Computed values

Crystal	Space group	System	Functional	Remark	Result
wz-GaN:Zn,Hf with 16.7% Zn and 16.7% Hf as percentages of all cation sites	-	film orientation (0001), 0% biaxial strain, single quasi-random Ga32Zn8Hf8N48 supercell, mono-domain	r2SCAN+rVV10	not checked against measurements	piezoelectric constant e33 1.61 C/m²; piezoelectric constant e31 -0.51 C/m²; piezoelectric constant e15 -0.28 C/m²; piezoelectric constant e31,f of a clamped film -1.20 C/m²
alpha-aluminium oxide	R-3c	hydrogen interstitial paired with a fluorine-on-oxygen substitution (H_i–F_O), charge 0, C1 symmetry, local vibrational mode: the highest of 3	HSE06 at r2SCAN's lattice	-	harmonic wavenumber (80-site cell, one k-point) 1783 cm-1
Ir (iridium)	Fm-3m	migration of the chlorine interstitial, highest-energy TS for 3D migration, Cl neighbors: 7 Ir	DFT (r2SCAN)	rough, from a coarse k-mesh	relaxation volume 23.4 Å³
CH3NCH2(ads) on W(110)	-	-	detailed balance with unit sticking on optB88-vdW//rev-vdW-DF2	the same calculation in rev-vdW-DF2 missed its lab check on binding energies	log10 of the desorption rate constant in s⁻¹ (200 °C) -10.7; log10 of the desorption rate constant in s⁻¹ (300 °C) -5.8; log10 of the desorption rate constant in s⁻¹ (400 °C) -2.3